DFT results

compound  space group  system  method  result
AgCd2InS4  I-42m  Ti substituting for In, 1 in 5  r²SCAN+rVV10  total magnetic moment per cell 0.918 μ_B; largest single-site spin moment (m_max) 0.733 μ_B
Ti6C5O  C2/m  -  MACE-MPA-0 (machine-learned potential)  E_f -1.2 eV atom⁻¹
monoclinic ordered In0.8Al0.2P0.2Sb0.8  Cm  substitutional Cd on the In site (CdIn) (site 2 of 4), 1 out of 12  SevenNet-0 (machine-learned potential)  energy of substitution -0.1 eV
hexagonal La3Pd2CuIn3  P-62m  (10-10) facet, 13.2 Å thick  HSE06  calculated E_gap 0.0 eV